First-principles data

Formula & Space group & System & Functional & Remark & Result & measured \\
\hline
quartz (SiO2) & P3_221, no. 154 & Zn(Si), lowest formation energy configuration for each q & HSE06 & not checked against measurements & (−1/−2) double acceptor level above the valence band 3.20 eV; rate of change with pressure of ET − EV for the (-1/-2) level 1 meV/GPa; linear pressure coefficient of E_CBM − ε(-1/-2) 104 meV/GPa & - \\
Cl adatom defect in free-standing monolayer phosphorene & - & - & dielectric-dependent range-separated hybrid r2SCAN & such values missed their lab check & (+1/0) donor level above the valence band 0.49 eV; (+1/0) donor level below the conduction band 1.66 eV; vacuum-referenced (+1/0) charge transition level -5.27 eV; (0/−1) acceptor level above the valence band 1.43 eV; (0/−1) acceptor level below the conduction band 0.72 eV; vacuum-referenced (0/-1) charge transition level -4.32 eV & - \\
1T-HfS2 & - & Cu(i) & r2SCAN+rVV10 with HSE06 band edges + a hydrogenic model with r2SCAN's band mass & a lower state may be missing; less sure for a partly filled d or f shell & (+1/0) donor level above the valence band 1.83 eV; (+1/0) donor level below the conduction band 0.02 eV & - \\
3C-GaP & - & C(i) & HSE06 & a lower state may be missing; a charge may not be stable; this method missed its lab check & (−1/−2) double acceptor level above the valence band 2.03 eV; (−1/−2) double acceptor level below the conduction band 0.23 eV & - \\
monoclinic ZrO2 & - & La(Zr) & r2SCAN with HSE06 band edges + a polaron self-interaction correction & less sure for a partly filled d or f shell; a charge may not be stable; the host's gap may be too narrow; this method missed its lab check & (+1/0) donor level above the valence band 0.76 eV; (+1/0) donor level below the conduction band 4.45 eV; (0/−1) acceptor level above the valence band 0.95 eV; (0/−1) acceptor level below the conduction band 4.26 eV & - \\
NH3 on S's site in free-standing monolayer 2H-MoS2 & - & - & rev-vdW-DF2 & such values missed their lab check & (+2/+1) double donor level above the valence band -0.72 eV; (+2/+1) double donor level below the conduction band 2.45 eV; vacuum-referenced (+2/+1) charge transition level -6.88 eV & - \\
Tl atom dissolved interstitially in amorphous Si3N4 & - & mean over the most stable site of each cell & HSE06 on r2SCAN geometries & not checked against measurements; a learned potential made the glass; the guest binds to a flaw of the glass in some cells; charge or spin leaves the guest in some cells & (+3/+1) transition level above the valence band 0.40 eV & - \\
anatase TiO2 & I41/amd & interstitial K & r2SCAN with HSE06 band edges + a hydrogenic model with r2SCAN's band mass & a lower state may be missing; the host's gap is unsure & (+1/0) donor level above the valence band 3.63 eV; (+1/0) donor level below the conduction band 0.00 eV & - \\
(OH)_Se in free-standing monolayer InSe & - & - & r2SCAN+rVV10 with spin–orbit coupling & such values missed their lab check & (+1/0) donor level above the valence band 1.43 eV; (+1/0) donor level below the conduction band 0.62 eV; vacuum-referenced (+1/0) charge transition level -4.81 eV; (0/−1) acceptor level above the valence band 1.71 eV; (0/−1) acceptor level below the conduction band 0.34 eV; vacuum-referenced (0/-1) charge transition level -4.53 eV & - \\
N on S's site beside N on S's site in the same plane in free-standing monolayer 2H-WS2 & - & - & r2SCAN+rVV10 & such values missed their lab check & (+1/0) donor level above the valence band -0.31 eV; (+1/0) donor level below the conduction band 2.29 eV; vacuum-referenced (+1/0) charge transition level -6.27 eV; (0/−1) acceptor level above the valence band 1.02 eV; (0/−1) acceptor level below the conduction band 0.96 eV; vacuum-referenced (0/-1) charge transition level -4.94 eV & - \\
alpha-Ge & - & O(Ge), total spin moment of 1 μB in the -1 charge state and 0 μB in the -2 charge state & DD-r2SCAN & it has rearranged away from the named sites & (−1/−2) double acceptor level above the valence band 0.56 eV; (−1/−2) double acceptor level below the conduction band 0.15 eV & - \\
HfZrO4 & P-1, no. 2 & Cu(Hf), atomically ordered alloy & DD-RSH-CAM & less sure for a partly filled d or f shell; the carriers may be the host's own; a charge may not be stable; this method missed its lab check & (+3/+1) transition level above the valence band 1.22 eV; (+3/+1) transition level below the conduction band 5.30 eV & - \\
2H-WSe2 & - & N(i) & HSE06 & a lower state may be missing; this method missed its lab check & (0/−1) acceptor level above the valence band 0.70 eV; (0/−1) acceptor level below the conduction band 0.81 eV & - \\
WO3 & P2_1/c, no. 14 & B(W) & DD-RSH-CAM & - & (+3/+2) triple donor level above the valence band 1.43 eV; (+3/+2) triple donor level below the conduction band 2.44 eV; (0/−3) transition level above the valence band 2.57 eV; (0/−3) transition level below the conduction band 1.30 eV & - \\
wurtzite InN & - & Si(N) & DD-RSH-CAM & an unsure finite-size correction; a charge may not be stable; this method missed its lab check & (+5/+4) transition level above the valence band 0.15 eV; (+5/+4) transition level below the conduction band 0.54 eV & - \\
InAl7N8 & Cm, no. 8 & Mo(Al), ordered-alloy cell, site 4b, N coordination number 4, mean interatomic distance to these N atoms 1.90 Å & DD-RSH-CAM & less sure for a partly filled d or f shell & (0/−1) acceptor level above the valence band 4.58 eV; (0/−1) acceptor level below the conduction band 0.64 eV & - \\
Ru atom dissolved interstitially in amorphous Ga2O3 & - & mean over the most stable site of each cell & r2SCAN+rVV10 on r2SCAN geometries & not checked against measurements; a learned potential made the glass & (+4/+3) transition level above the valence band 0.60 eV & - \\
HfO2 & Pca21 & interstitial Ta & HSE06 & a lower state may be missing; spin-orbit coupling matters here, and is left out; less sure for a partly filled d or f shell; a charge may not be stable; the host's gap may be too narrow; this method missed its lab check & (+3/+2) triple donor level above the valence band 3.50 eV; (+3/+2) triple donor level below the conduction band 2.57 eV; (+2/+1) double donor level above the valence band 3.61 eV; (+2/+1) double donor level below the conduction band 2.47 eV & - \\
B-Ta2O5 & C2/c, no. 15 & vanadium-on-Ta substitution & DD-RSH-CAM & less sure for a partly filled d or f shell; this method missed its lab check & (0/−1) acceptor level above the valence band 2.28 eV; (0/−1) acceptor level below the conduction band 3.37 eV; (−1/−2) double acceptor level above the valence band 3.34 eV; (−1/−2) double acceptor level below the conduction band 2.31 eV; (−2/−3) triple acceptor level above the valence band 5.12 eV; (−2/−3) triple acceptor level below the conduction band 0.53 eV & - \\
single interstitial Cu atom in a-SiBCN:H with 8% H & - & mean over the most stable site of each cell & HSE06 on r2SCAN geometries & not checked against measurements; the glass is a bond-switching model; the guest binds to a flaw of the glass in some cells; a charge between them is left out, as it didn't stay on the guest & (+1/−1) transition level above the valence band 1.59 eV & - \\
an adatom of Au on free-standing monolayer GeSe (puckered) & - & - & r2SCAN+rVV10 & such values missed their lab check & (+1/0) donor level above the valence band 0.47 eV; (+1/0) donor level below the conduction band 1.14 eV; vacuum-referenced (+1/0) charge transition level -4.52 eV; (0/−1) acceptor level above the valence band 0.93 eV; (0/−1) acceptor level below the conduction band 0.68 eV; vacuum-referenced (0/-1) charge transition level -4.06 eV & - \\
extra Ga atom in amorphous SiOₓ with x = 1.5 & - & mean over the most stable site of each cell & PBEsol on r2SCAN geometries & not checked against measurements; the glass is a bond-switching model & (+1/0) donor level above the valence band 1.70 eV & - \\
bixbyite Y2O3 & - & Sn(Y), Wyckoff 8a site, 6-fold coordinated by O, mean neighbour distance 2.28 Å & G0W0 from r2SCAN + r2SCAN relaxation energies & the carriers may be the host's own; a charge may not be stable; the host's gap may be too narrow; not converged with the cell's size; not checked against measurements & (−1/−2) double acceptor level above the valence band 5.81 eV & - \\
Br_S in free-standing monolayer 1T-PtS2 & - & - & r2SCAN+rVV10 & such values missed their lab check & (+1/0) donor level above the valence band 1.04 eV; (+1/0) donor level below the conduction band 1.02 eV; vacuum-referenced (+1/0) charge transition level -5.64 eV; (0/−1) acceptor level above the valence band 2.05 eV; (0/−1) acceptor level below the conduction band 0.01 eV; vacuum-referenced (0/-1) charge transition level -4.63 eV & - \\
Si_S in free-standing monolayer 1T-SnS2 & - & - & HSE06 & such values missed their lab check & (−1/−2) double acceptor level above the valence band 2.78 eV; (−1/−2) double acceptor level below the conduction band -0.26 eV; vacuum-referenced (-1/-2) charge transition level -4.66 eV & - \\
zincblende CdS & - & Cu(Cd) & HSE06 & less sure for a partly filled d or f shell; this method missed its lab check & (0/−1) acceptor level above the valence band 1.01 eV; (0/−1) acceptor level below the conduction band 1.10 eV & CdS (P63mc): defect level above the valence band = 1 eV (for Cu, acceptor, on Cd site) \\
rutile MgF2 & - & Hf(Mg) & DD-RSH-CAM & spin-orbit coupling matters here, and is left out; less sure for a partly filled d or f shell; the host's gap may be too wide & (+2/+1) double donor level above the valence band 9.30 eV; (+2/+1) double donor level below the conduction band 4.90 eV; (+1/0) donor level above the valence band 11.85 eV; (+1/0) donor level below the conduction band 2.35 eV; (0/−1) acceptor level above the valence band 12.57 eV; (0/−1) acceptor level below the conduction band 1.64 eV & - \\
tellurantimony (Sb2Te3) & - & N(i) & DD-RSH-CAM & an unsure finite-size correction; a lower state may be missing; spin-orbit coupling matters here, and is left out; a charge may not be stable; this method missed its lab check & (−1/−3) transition level above the valence band 0.20 eV; (−1/−3) transition level below the conduction band 0.08 eV & - \\
O_i in amorphous InGaZnO4 with a low mass density of 5.24 g/cm³ & - & at a site where it rests at charge 0 as a peroxide ion, with O bonded to Zn at 1.96 Å, Zn at 2.10 Å, In at 2.23 Å, and O bonded to Zn at 2.01 Å, In at 2.32 Å & HSE06 & a learned potential made the glass; not checked against measurements, and a related check on crystals missed; one site in one model & (0/−2) transition level above the valence band 1.70 eV & - \\
cubic Sc2O3 & Ia-3, no. 206 & As(i) & G0W0 from r2SCAN + r2SCAN relaxation energies & a lower state may be missing; an unsure finite-size correction; the host's gap may be too narrow; not converged with the cell's size; not checked against measurements & (+5/+3) transition level above the valence band 1.49 eV; (+3/+1) transition level above the valence band 3.06 eV & - \\
α-AlF3 & R-3c, no. 167 & Cr(i) & DD-RSH-CAM & a lower state may be missing; less sure for a partly filled d or f shell; an unsure finite-size correction; the carriers may be the host's own; a charge may not be stable; the host's gap may be too wide; the guest may have taken a host atom's site; this method missed its lab check & (+5/+3) transition level above the valence band 1.70 eV; (+5/+3) transition level below the conduction band 13.82 eV & - \\
w-AlN & - & (H(i)–Zn(Al)) defect complex, lowest formation energy configuration for each q & DD-r2SCAN & not checked against measurements & (+1/0) donor level above the valence band 0.53 eV; rate of change with pressure of ET − EV for the (+1/0) level -4 meV/GPa; linear pressure coefficient of E_CBM − ε(+1/0) 48 meV/GPa & - \\